First-principles data

Formula  Space group  Case  Method  Remark  Result
LaRhBN  P4/nmm  -  PBEsol+DMFT  -  largest lasting moment of a d shell in the paramagnet 0.030 μB; largest instantaneous moment of a d shell 1.222 μB; mass enhancement of the quasiparticles 1.024
tetragonal NaAgZnSnS4  I-4, No. 82  -  DFT-PBEsol  doubtful  hole mass (harmonic mean over directions) 0.476 m_e
tetragonal Ba3Sr4(101) surface  I4/mmm, No. 139  9.5 Å thick film  r²SCAN+D4  -  surface energy 0.39 J/m2
orthorhombic GdPd2Si  Pnma, No. 62  -  DFT (r2SCAN)  -  density of states within about 0.4 eV of the Fermi level 0.397 states/eV per atom; spin polarisation near the Fermi level 10.67 %; shear modulus (Hill average) 48.29 GPa; Young's modulus (Hill average) 129.1 GPa; largest spin moment on one atom 7.121 μB; Poisson's ratio (Hill average) 0.337
rhombohedral barium hexafluorostannate  R-3m, No. 166  -  hybrid DFT (HSE06)  -  onset of strong absorption (10 per μm) 8.543 eV; reflectance at 589 nm 3.356 %; refractive index at 589 nm 1.449; extinction coefficient at 589 nm 0.000; refractive index at 193 nm 1.543; extinction coefficient at 193 nm 0.000
tetragonal InGa2AlAs4  P-42m, No. 111  tin at the indium position, 1 out of 4  SCAN+rVV10  -  calculated widest gap near the Fermi level 0.592 eV; calculated gap between filled and empty levels 0.000 eV
tetragonal ordered ZnS0.4Te0.6  I-4m2, No. 119  mercury at the zinc position (next to 4 S), 1 out of 15  DFT (r2SCAN)  -  substitution energy 1.28 eV
orthorhombic Tl2PdClBr3(010) surface  Amm2, No. 38  20.2 Å thick film  DFT-PBEsol  -  ionization potential 4.87 eV
trigonal InAl5P4Sb2  P3m1, No. 156  neutral aluminum-on-antimony antisite defect (next to 1 Al and 3 In), 48-atom supercell  r²SCAN-L  doubtful: the average over energy may be far from the value at the Fermi level itself, and can even change the other way  density of states within about 0.4 eV of the Fermi level 0.061 states/eV per atom
rutile-type silicon dioxide  -  zinc at the silicon position, 1 out of 8  DFT (LDA)  -  substitution energy 8.06 eV
monoclinic Cd3ZnS3Se  Cm, No. 8  indium at the zinc position, 1 out of 4  hybrid DFT (HSE06)  -  calculated widest gap near the Fermi level 1.571 eV; calculated gap between filled and empty levels 0.000 eV
trigonal BaSbAsO6(11-20) surface  P312, No. 149  10.3 Å thick film  r²SCAN+rVV10  -  ionization potential 7.25 eV
L12 VPt3  -  yttrium at the vanadium position, 1 out of 8  DFT (r2SCAN)  -  lattice constant a 3.924 Å; mean distance from the doped site to its 12 nearest neighbours 2.850 Å; change in volume per atom 1.944 %
rhombohedral Zr2V3Al  R-3m, No. 166  neutral vanadium-on-aluminum antisite defect, 24-atom supercell  mBEEF  -  density of states within about 0.4 eV of the Fermi level 1.404 states/eV per atom
hexagonal TiIrGe  P-6m2, No. 187  -  DFT (r2SCAN)  -  lattice constant a 4.256 Å; lattice constant c 2.863 Å; density 11.57 g/cm³; mean distance to the nearest neighbour 2.586 Å; mean distance from Ge to its 3 nearest neighbours 2.457 Å
In4AlP2As3  Cm  neutral In vacancy (site 1 of 4), 30-atom cell  DFT (LDA)  -  calculated gap between filled and empty levels 0.000 eV